Simulation summary

HgGaBSe4 [I-4, No. 82] (gap: G0W0, wavelength: 589, thickness: 500) was studied in G₀W₀@r2SCAN, where its theoretical target G0W0 bandgap for the scissors-shifted spectrum equals 2.36 eV.
Ba3LuSb2O9 [Immm] (gap: G0W0, wavelength: 285, thickness: 500) was studied in G₀W₀@r2SCAN, where its theoretical target G0W0 bandgap for the scissors-shifted spectrum equals 3.36 eV and its bandgap calculated with G0W0 equals 3.36 eV.
As8O11 [P1, No. 1] was studied in G₀W₀@r2SCAN, where its theoretical target G0W0 bandgap for the scissors-shifted spectrum equals 4.52 eV and its bandgap calculated with G0W0 equals 4.52 eV.
Within G₀W₀@r2SCAN, SnWO4 [P2_1/c, No. 14] (gap: G0W0, wavelength: 589, thickness: 500) is found to have a theoretical target G0W0 bandgap for the scissors-shifted spectrum of 3.69 eV. As measured, SnWO4 (β, P213) has an optical gap of 2.91 eV (powder, microcubes).
Within G₀W₀@r2SCAN, Sn2OF2 [C2/m] (gap: G0W0, wavelength: 589, thickness: 500) is found to have a theoretical target G0W0 bandgap for the scissors-shifted spectrum of 4.38 eV.
Within G₀W₀@r2SCAN, K4SeS [P4/mmm] (gap: G0W0, wavelength: 589, thickness: 500) is found to have a theoretical target G0W0 bandgap for the scissors-shifted spectrum of 4.15 eV.
CsLiBe2Cl6 [P1] (gap: G0W0, wavelength: 157, thickness: 500) was studied in G₀W₀@r2SCAN, where its theoretical target G0W0 bandgap for the scissors-shifted spectrum equals 9.42 eV.
CaAl2O4 [P63] was studied in G₀W₀@r2SCAN, where its theoretical target G0W0 bandgap for the scissors-shifted spectrum equals 7.36 eV and its bandgap calculated with G0W0 equals 7.36 eV.
ScAs2P3 [P2_1/m, No. 11] (gap: G0W0, wavelength: 1064, thickness: 500) was studied in G₀W₀@r2SCAN, where its theoretical target G0W0 bandgap for the scissors-shifted spectrum equals 0.51 eV.
Within G₀W₀@r2SCAN, Cs2ScInBr6 [Fm-3m, No. 225] (gap: G0W0, wavelength: 589, thickness: 500) is found to have a theoretical target G0W0 bandgap for the scissors-shifted spectrum of 4.12 eV.
MgTeCl6 [R-3, No. 148] was studied in G₀W₀@r2SCAN, where its theoretical target G0W0 bandgap for the scissors-shifted spectrum equals 5.33 eV and its bandgap calculated with G0W0 equals 5.33 eV.
Within G₀W₀@r2SCAN, InZrCl4F [C2/m, No. 12] (gap: G0W0, wavelength: 230, thickness: 500) is found to have a theoretical target G0W0 bandgap for the scissors-shifted spectrum of 4.63 eV.